Crystal; Space group; System; Functional; Remark; Result
magnesium aluminate spinel; Fd-3m, no. 227; point defect Ru_i; HSE; "a lower state may be missing; this method missed its lab check on levels"; "ZPL (e⁻ capture at q = +3) 4.64 eV; relaxation energy for electron capture in charge state +3 0.99 eV; average phonon energy for electron capture in charge state +3 89 meV; classical energy barrier to non-radiative electron capture by the defect in charge state +3 3.38 eV; emission maximum assuming radiative electron capture by a center of charge +3 3.65 eV; FWHM at 300 K of the luminescence from electron capture by a centre of charge +3 0.72 eV"
zinc blende ZnS; F-43m, no. 216; point defect Mo_i; DD-RSH-CAM; "a lower state may be missing; this method missed its lab check on levels"; "no-phonon line energy for hole trapping by the defect in charge state +1 2.19 eV; reorganisation energy λ for hole capture by a centre of charge +1 0.34 eV; mean phonon energy E_ph for capture of a hole by the +1 charge state 33 meV; lower-bound Huang-Rhys factor for capture of a hole by the defect with charge +1 10.4; classical hole capture barrier from the configuration coordinate diagram (initial charge +1) 2.52 eV; E_em (radiative h⁺ capture, initial charge +1) 1.85 eV"
cubic ordered In0.25Al0.75As; P-43m, no. 215; point defect Zr_Al, alloy with ordered site occupancies; r2SCAN with HSE06 band edges + a polaron self-interaction correction; this method missed its lab check on levels; "no-phonon line energy for hole trapping by the defect in charge state 0 1.37 eV; reorganisation energy λ for hole capture by a centre of charge 0 0.12 eV; spectral width of the emission at T = 300 K (h⁺ capture, initial q = 0) 0.18 eV"
cubic ordered Mg0.75Cd0.25Te; P-43m, no. 215; point defect C_Mg, alloy with ordered site occupancies; HSE; -; "ZPL (e⁻ capture at q = +1) 1.67 eV; relaxation energy for electron capture in charge state +1 0.34 eV; average phonon energy for electron capture in charge state +1 21 meV; Huang–Rhys factor (lower bound) for electron capture in the +1 charge state 16.4; classical energy barrier to non-radiative electron capture by the defect in charge state +1 1.30 eV; emission maximum assuming radiative electron capture by a center of charge +1 1.33 eV"
rutile magnesium fluoride; -; point defect Au_Mg; DD-RSH-CAM; this method missed its lab check on levels; "ZPL (e⁻ capture at q = +1) 8.40 eV; relaxation energy for electron capture in charge state +1 2.33 eV; average phonon energy for electron capture in charge state +1 67 meV; Huang–Rhys factor (lower bound) for electron capture in the +1 charge state 34.6; classical energy barrier to non-radiative electron capture by the defect in charge state +1 3.94 eV; emission maximum assuming radiative electron capture by a center of charge +1 6.06 eV"
cubic ordered Ga0.25Al0.75P; P-43m, no. 215; point defect C_Ga, alloy with ordered site occupancies; DD-RSH-CAM; "a charge may not be stable; this method missed its lab check on levels"; "no-phonon line energy for hole trapping by the defect in charge state 0 1.79 eV; reorganisation energy λ for hole capture by a centre of charge 0 0.17 eV; mean phonon energy E_ph for capture of a hole by the 0 charge state 49 meV; lower-bound Huang-Rhys factor for capture of a hole by the defect with charge 0 3.5; classical hole capture barrier from the configuration coordinate diagram (initial charge 0) 3.78 eV; E_em (radiative h⁺ capture, initial charge 0) 1.62 eV"
rhombohedral lanthanum aluminate; -; point defect Er_Al; DD-RSH-CAM; -; "ZPL (e⁻ capture at q = +1) 5.32 eV; relaxation energy for electron capture in charge state +1 1.45 eV; average phonon energy for electron capture in charge state +1 63 meV; Huang–Rhys factor (lower bound) for electron capture in the +1 charge state 23.2; classical energy barrier to non-radiative electron capture by the defect in charge state +1 2.57 eV; emission maximum assuming radiative electron capture by a center of charge +1 3.86 eV"
ferroelectric lithium tantalate; -; point defect Pb_Li; r2SCAN with HSE06 band edges; -; "ZPL (e⁻ capture at q = +3) 2.73 eV; relaxation energy for electron capture in charge state +3 1.30 eV; average phonon energy for electron capture in charge state +3 65 meV; Huang–Rhys factor (lower bound) for electron capture in the +3 charge state 19.9; classical energy barrier to non-radiative electron capture by the defect in charge state +3 0.39 eV; FWHM at 300 K of the luminescence from electron capture by a centre of charge +3 0.74 eV"
cubic dysprosium oxide; -; point defect Co_i; r2SCAN with HSE06 band edges; a lower state may be missing; "ZPL (e⁻ capture at q = +2) 2.92 eV; relaxation energy for electron capture in charge state +2 1.58 eV; FWHM at 300 K of the luminescence from electron capture by a centre of charge +2 0.75 eV"
2H-molybdenum diselenide; -; point defect Er_Mo; r2SCAN+rVV10 with HSE06 band edges; "the carriers may be the host's own; this method missed its lab check on levels"; "ZPL (e⁻ capture at q = 0) 1.06 eV; relaxation energy for electron capture in charge state 0 0.02 eV; FWHM at 300 K of the luminescence from electron capture by a centre of charge 0 0.08 eV"
MgZnSe2; P-4m2; Mo on Mg's site, an ordered alloy; HSE; -; "no-phonon line energy for hole trapping by the defect in charge state 0 1.77 eV; reorganisation energy λ for hole capture by a centre of charge 0 0.41 eV; mean phonon energy E_ph for capture of a hole by the 0 charge state 24 meV; lower-bound Huang-Rhys factor for capture of a hole by the defect with charge 0 17.0; classical hole capture barrier from the configuration coordinate diagram (initial charge 0) 1.15 eV; E_em (radiative h⁺ capture, initial charge 0) 1.37 eV"
cubic ordered Ga0.75Al0.25P; P-43m, no. 215; point defect Ba_Al, alloy with ordered site occupancies; r2SCAN with HSE06 band edges; this method missed its lab check on levels; "ZPL (e⁻ capture at q = 0) 1.27 eV; relaxation energy for electron capture in charge state 0 0.30 eV; average phonon energy for electron capture in charge state 0 19 meV; Huang–Rhys factor (lower bound) for electron capture in the 0 charge state 15.5; classical energy barrier to non-radiative electron capture by the defect in charge state 0 0.78 eV; FWHM at 300 K of the luminescence from electron capture by a centre of charge 0 0.30 eV"
h-boron nitride; P6_3/mmc, no. 194; point defect Cu_i; DD-RSH-CAM; "a lower state may be missing; a charge may not be stable; this method missed its lab check on levels"; "no-phonon line energy for hole trapping by the defect in charge state 0 5.36 eV; reorganisation energy λ for hole capture by a centre of charge 0 1.31 eV; mean phonon energy E_ph for capture of a hole by the 0 charge state 92 meV; classical hole capture barrier from the configuration coordinate diagram (initial charge 0) 3.14 eV; E_em (radiative h⁺ capture, initial charge 0) 4.05 eV; spectral width of the emission at T = 300 K (h⁺ capture, initial q = 0) 0.84 eV"
ordered Hf0.5Zr0.5O2; P2_1, no. 4; point defect N_i, alloy with ordered site occupancies; HSE; "a lower state may be missing; this method missed its lab check on levels"; "ZPL (e⁻ capture at q = 0) 3.05 eV; relaxation energy for electron capture in charge state 0 1.64 eV; emission maximum assuming radiative electron capture by a center of charge 0 1.41 eV; FWHM at 300 K of the luminescence from electron capture by a centre of charge 0 0.82 eV"
tetragonal ordered AlSb0.5As0.5; P-4m2, no. 115; point defect C_Al, alloy with ordered site occupancies; DD-RSH-CAM; this method missed its lab check on levels; "no-phonon line energy for hole trapping by the defect in charge state 0 0.86 eV; reorganisation energy λ for hole capture by a centre of charge 0 0.16 eV; mean phonon energy E_ph for capture of a hole by the 0 charge state 31 meV; lower-bound Huang-Rhys factor for capture of a hole by the defect with charge 0 5.2; classical hole capture barrier from the configuration coordinate diagram (initial charge 0) 0.75 eV; E_em (radiative h⁺ capture, initial charge 0) 0.70 eV"
Al4Sb3As; P-43m; Bi on Al's site, an ordered alloy; r2SCAN+rVV10 with HSE06 band edges; -; "ZPL (e⁻ capture at q = +1) 0.80 eV; relaxation energy for electron capture in charge state +1 0.11 eV; average phonon energy for electron capture in charge state +1 27 meV; Huang–Rhys factor (lower bound) for electron capture in the +1 charge state 4.2; classical energy barrier to non-radiative electron capture by the defect in charge state +1 1.03 eV; FWHM at 300 K of the luminescence from electron capture by a centre of charge +1 0.19 eV"
orthorhombic ordered Mg0.5Zn0.5O; Pmc2_1, no. 26; point defect Ba_Zn, alloy with ordered site occupancies; HSE; -; "ZPL (e⁻ capture at q = +1) 3.64 eV; relaxation energy for electron capture in charge state +1 0.97 eV; average phonon energy for electron capture in charge state +1 50 meV; Huang–Rhys factor (lower bound) for electron capture in the +1 charge state 19.5; classical energy barrier to non-radiative electron capture by the defect in charge state +1 1.85 eV; emission maximum assuming radiative electron capture by a center of charge +1 2.67 eV"
monoclinic tungsten trioxide (WO3); P2_1/c, no. 14; point defect Pd_i; r2SCAN with HSE06 band edges; "a lower state may be missing; a charge may not be stable"; "no-phonon line energy for hole trapping by the defect in charge state +3 1.73 eV; reorganisation energy λ for hole capture by a centre of charge +3 1.33 eV; mean phonon energy E_ph for capture of a hole by the +3 charge state 46 meV; classical hole capture barrier from the configuration coordinate diagram (initial charge +3) 0.03 eV"
tetragonal ordered Ga0.5Al0.5Sb; P-4m2, no. 115; point defect P_Al, alloy with ordered site occupancies; HSE; -; "no-phonon line energy for hole trapping by the defect in charge state 0 0.70 eV; reorganisation energy λ for hole capture by a centre of charge 0 0.09 eV; E_em (radiative h⁺ capture, initial charge 0) 0.61 eV; spectral width of the emission at T = 300 K (h⁺ capture, initial q = 0) 0.16 eV"
triclinic ordered GeSe0.25S0.75; P-1, no. 2; point defect F_S, ordered alloy, Wyckoff position 2i, coordinated by 3 Ge at an average distance of 2.44 Å; r2SCAN+rVV10 with HSE06 band edges; this method missed its lab check on levels; "ZPL (e⁻ capture at q = 0) 0.84 eV; relaxation energy for electron capture in charge state 0 0.22 eV; average phonon energy for electron capture in charge state 0 22 meV; Huang–Rhys factor (lower bound) for electron capture in the 0 charge state 9.7; classical energy barrier to non-radiative electron capture by the defect in charge state 0 0.45 eV; FWHM at 300 K of the luminescence from electron capture by a centre of charge 0 0.26 eV"
cubic lanthanum oxide; -; point defect Cl_i; r2SCAN with HSE06 band edges; "a lower state may be missing; the guest may have taken a host atom's site"; "ZPL (e⁻ capture at q = 0) 3.80 eV; relaxation energy for electron capture in charge state 0 1.11 eV; average phonon energy for electron capture in charge state 0 42 meV; Huang–Rhys factor (lower bound) for electron capture in the 0 charge state 26.4; classical energy barrier to non-radiative electron capture by the defect in charge state 0 1.64 eV; FWHM at 300 K of the luminescence from electron capture by a centre of charge 0 0.62 eV"
orthorhombic silicon carbodiimide nitride (Si2CN4); Aea2, no. 41; point defect Na_Si; DD-RSH-CAM; -; "ZPL (e⁻ capture at q = -2) 3.84 eV; relaxation energy for electron capture in charge state -2 1.22 eV; average phonon energy for electron capture in charge state -2 106 meV; Huang–Rhys factor (lower bound) for electron capture in the -2 charge state 11.5; classical energy barrier to non-radiative electron capture by the defect in charge state -2 1.40 eV; emission maximum assuming radiative electron capture by a center of charge -2 2.62 eV"
cubic scandium oxide; Ia-3, no. 206; point defect K_i; r2SCAN with HSE06 band edges; "the carriers may be the host's own; a lower state may be missing"; "no-phonon line energy for hole trapping by the defect in charge state 0 4.71 eV; reorganisation energy λ for hole capture by a centre of charge 0 1.21 eV; mean phonon energy E_ph for capture of a hole by the 0 charge state 58 meV; lower-bound Huang-Rhys factor for capture of a hole by the defect with charge 0 20.8; classical hole capture barrier from the configuration coordinate diagram (initial charge 0) 2.52 eV; spectral width of the emission at T = 300 K (h⁺ capture, initial q = 0) 0.70 eV"
HfSiO4; I41/amd; C on Hf's site; HSE; -; "no-phonon line energy for hole trapping by the defect in charge state -1 4.01 eV; reorganisation energy λ for hole capture by a centre of charge -1 2.57 eV; mean phonon energy E_ph for capture of a hole by the -1 charge state 96 meV; lower-bound Huang-Rhys factor for capture of a hole by the defect with charge -1 26.7; classical hole capture barrier from the configuration coordinate diagram (initial charge -1) 0.20 eV; E_em (radiative h⁺ capture, initial charge -1) 1.44 eV"
rhombohedral barium titanate; R3m, no. 160; point defect Ta_Ba; DD-RSH-CAM; -; "no-phonon line energy for hole trapping by the defect in charge state +2 3.62 eV; reorganisation energy λ for hole capture by a centre of charge +2 0.98 eV; mean phonon energy E_ph for capture of a hole by the +2 charge state 87 meV; lower-bound Huang-Rhys factor for capture of a hole by the defect with charge +2 11.3; classical hole capture barrier from the configuration coordinate diagram (initial charge +2) 1.77 eV; E_em (radiative h⁺ capture, initial charge +2) 2.64 eV"
cubic ordered In0.25Al0.75P; P-43m, no. 215; point defect Ge_P, alloy with ordered site occupancies; r2SCAN with HSE06 band edges; this method missed its lab check on levels; "ZPL (e⁻ capture at q = 0) 1.55 eV; relaxation energy for electron capture in charge state 0 0.27 eV; average phonon energy for electron capture in charge state 0 33 meV; Huang–Rhys factor (lower bound) for electron capture in the 0 charge state 8.0; classical energy barrier to non-radiative electron capture by the defect in charge state 0 1.55 eV; FWHM at 300 K of the luminescence from electron capture by a centre of charge 0 0.29 eV"
wurtzite InN; P63mc; Pt on In's site; r2SCAN with HSE06 band edges; "an unsure finite-size correction; a lower state may be missing; this method missed its lab check on levels"; "no-phonon line energy for hole trapping by the defect in charge state +2 0.39 eV; reorganisation energy λ for hole capture by a centre of charge +2 0.25 eV; classical hole capture barrier from the configuration coordinate diagram (initial charge +2) 0.02 eV"
cubic ordered AlSb0.125As0.875; F-43m, no. 216; point defect Ag_Al, ordered alloy, 16e, As×4 at 2.48 Å on average; DD-RSH-CAM; may be too deep; "ZPL (e⁻ capture at q = -1) 0.80 eV; relaxation energy for electron capture in charge state -1 0.12 eV; average phonon energy for electron capture in charge state -1 36 meV; Huang–Rhys factor (lower bound) for electron capture in the -1 charge state 3.2; classical energy barrier to non-radiative electron capture by the defect in charge state -1 1.00 eV; emission maximum assuming radiative electron capture by a center of charge -1 0.69 eV"
cubic SrTiO3; Pm-3m; vanadium (V, which isn't a vacancy) on Sr's site; HSE; this method missed its lab check on levels; "no-phonon line energy for hole trapping by the defect in charge state +1 1.81 eV; reorganisation energy λ for hole capture by a centre of charge +1 1.26 eV; mean phonon energy E_ph for capture of a hole by the +1 charge state 58 meV; classical hole capture barrier from the configuration coordinate diagram (initial charge +1) 0.06 eV"